Simulation summary

1. CsBaVS4 (space group Pnma, orthorhombic), at a temperature of 300 K: r2SCAN+rVV10 frequency below which heat is carried in 100 nm grains (50%) 31 cm-1, frequency below which heat is carried in 100 nm grains (90%) 98 cm-1
2. CaSn(CO3)2 (space group R-3, rhombohedral): DFT-r2SCAN volume 13 Å³/atom
3. SrHfWO6 (space group P-31c, trigonal): DFT-r2SCAN rms displacement at 298 K (Sr, c) 0.079 Å, rms displacement at 298 K (Sr, perpendicular to c) 0.104 Å, rms displacement at 298 K (Hf, c) 0.106 Å, rms displacement at 298 K (Hf, perpendicular to c) 0.074 Å, rms displacement at 298 K (W, c) 0.091 Å, rms displacement at 298 K (W, perpendicular to c) 0.071 Å
4. BaY6Si3B6O24F2 (space group P3m1): DFT-r2SCAN nearest neighbours (B–O) 1.42 Å, nearest neighbours (Si–O) 1.60 Å, nearest neighbours (Y–O) 2.26 Å, nearest neighbours (Y–F) 2.37 Å, nearest neighbours (Ba–O) 2.79 Å